First-principles data

HSE06 run on Mg2Ru2Sn (P4/mbm), (100) surface, 13.2 Å film (remark: doubtful: it includes the strain energy of another functional's geometry) finished: E_surf = 1.52 J m-2
HSE06 run on ZrNb₂N (P4/nmm), (100) slab, d_slab = 4.9 Å (remark: doubtful: it includes the strain energy of another functional's geometry) finished: E_surf = 2.40 J m-2
r²SCAN run on In₂HfO₅ (Cmcm), (001) slab, d_slab = 16.1 Å finished: E_surf = 1.22 J m-2
PET-MAD-S 1.6 (machine-learned potential) run on BaMo3Te3 (P63/m), (0001) surface, 9.1 Å film finished: E_surf = 0.84 J m-2
MACE-MPA-0 (machine-learned potential) run on La₅Ag₄Cu (P4/mmm), (101) slab, d_slab = 14.5 Å finished: E_surf = 0.81 J m-2
PET-OMat-S (machine-learned potential) run on ordered MgSe₀.₅Te₀.₅ (R3m), (112̄0) slab, d_slab = 19.7 Å finished: E_surf = 0.32 J m-2
r²SCAN run on IrAu₂Zn₅ (I4/mmm), (100) slab, d_slab = 6.0 Å (remark: doubtful: the cells may differ in a second way, such as a distortion that only some of them made, so their differences needn't come from the stated change) finished: E_surf = 1.24 J m-2
HSE06 run on InGa4P4Sb (Imm2), (100) surface, 7.9 Å film finished: E_surf = 0.62 J m-2